* ZrPtIn2 (Cmcm): DFT-r2SCAN states at Fermi level with spin-orbit coupling 0.34 per eV per atom
* orthorhombic palladium silver boride Pd3AgB (No. 38): DFT-r2SCAN states at the Fermi level per eV per atom of its element (Pd 4d) 0.23, states at the Fermi level per eV per atom of its element (Ag 4d) 0.064, states at the Fermi level per eV per atom of its element (B 2p) 0.31